{"formula": "C6H12CaO14P2", "sg": "P-1", "xc": "r²SCAN+rVV10", "effective mass of holes at 8° to the b-axis [m0]": 17, "hole mass 10° off the bc-plane normal [m0]": 27}